{"compound": "W6RhPt", "space_group": "P4/mmm", "method": "GGA-PBE", "density of states N(E) averaged over approximately EF ± 0.4 eV [states/eV per atom]": 0.839}
{"compound": "tetragonal gallium bismuthide", "space_group": "P4/nmm", "system": "(001) slab, film 9.4 angstroms in thickness", "method": "GGA-PBEsol", "remark": "doubtful", "density of states N(E) averaged over approximately EF ± 0.2 eV [states/eV per atom]": 0.295}